Within transition-state theory on r2SCAN+rVV10, the reaction Si-N + H2 → Si-H + H-N of one molecule with one Si-N bond in hydrogenated amorphous silicon carbonitride (SiCN:H) with 39% H (modelled as Si36N22C28H54) (at one 1.77 Å bond picked for a low product, with the attacked Si bonded to 1 H, 1 N and 2 C, and the leaving N to 1 H and 2 Si at angles of 114° and 121° to the bond) (remark: not checked against measurements; the glass is a bond-switching model; no tunnelling or back reaction) is found to have a log10 of the frequency factor in s⁻¹ at 25 °C, zero-point term included of 9.0, a log10 of the rate constant in s⁻¹ from the pre-reaction complex at 400 °C of -7.9, a lg r at 400 °C (reaction frequency r per bond in s⁻¹, gas uptake equilibrated at 1 bar) of -10.2, a log10 of the frequency factor in s⁻¹ at 400 °C, zero-point term included of 8.9, a log10 of the rate constant in s⁻¹ from the pre-reaction complex at 900 °C of -0.9 and a lg r at 900 °C (reaction frequency r per bond in s⁻¹, gas uptake equilibrated at 1 bar) of -3.1. Within transition-state theory on r2SCAN+rVV10, the reaction S-S + HF → S-F + H-S of one molecule with one S-S bond in a-GeS2 (at one 2.05 Å bond picked as typical, with the attacked S bonded to 1 S and 1 Ge, and the leaving S to 2 S at an angle of 107° to the bond) (remark: not checked against measurements; a learned potential made the glass; other bonds change too; the highest of 2 saddles; a higher saddle may lie on the way; no tunnelling or back reaction) is found to have a log10 of the frequency factor in s⁻¹ at 900 °C, zero-point term included of 12.8.